First-principles data

LaIrRhSnP (space group P4/nmm), neutral La vacancy, 30-atom cell, from the pure elements by SevenNet-0 (machine-learned potential) -> formation energy 3.47 eV
TiNb3Si2 (space group Fmm2) by DFT-PBEsol -> formation energy -0.67 eV/atom
WSi2O6 (space group C2/c) by DFT-r2SCAN -> volume 11.3 Å³/atom
Hf3Si2 (space group P4/mbm), lithium substituting for silicon, site fraction 1/12 by vdW-DF2 -> substitution energy 2.08 eV
Ti3AlC (space group Pm-3m), bismuth substituting for aluminum, site fraction 1/8 by DFT-HSE06 -> density of states within about 0.4 eV of the Fermi level 0.496 states/eV per atom
Mg2Rh3In (space group P4/mmm) by DFT-HSE06 -> density of states within about 0.2 eV of the Fermi level 0.317 states/eV per atom
Hf3NbAl8 (space group R3m), neutral aluminum vacancy (site 2 of 4), relative to the pure elements, supercell of 48 atoms by DFT-r2SCAN -> formation energy 1.11 eV
La2Pt4InSi3 (space group C222), germanium substituting for silicon (4-fold site), site fraction 1/9 by SevenNet-0 (machine-learned potential) -> substitution energy 0.02 eV
Ti3MoSi4 (space group Pmmm), Re substituting for Mo, 1 in 4 by DFT-PBEsol -> density of states within about 0.4 eV of the Fermi level 0.640 states/eV per atom
MnSb2 (space group Pa-3), (111) surface, 3.7 Å film by DFT-HSE06 -> work function 4.39 eV
Cd3Hg2Se5(11-20) (space group R3m), 6.5 Å thick by DFT-HSE06 -> surface energy 0.28 J/m2
MgCdHgS3 (space group Imm2) by DFT-r2SCAN -> formation energy -0.90 eV/atom
B6PAs3Sb2 (space group P3m1), neutral oxygen at an interstitial site, calculated in a cell of 48 atoms by SCAN+rVV10 -> calculated gap between filled and empty levels 0.165 eV
SrNa2SeS (space group C2/m) by PBEsol+D3(BJ) -> electron effective mass 0.24 m_e
LaPdGa (space group P-6m2), platinum substituting for palladium, dopant: Pt, 16.7% by DFT-HSE06 -> density of states within about 0.4 eV of the Fermi level 0.599 states/eV per atom
Zn2Si2PAs3 (space group C2) by DFT-PBEsol -> mean distance from As to its 4 nearest neighbours 2.401 Å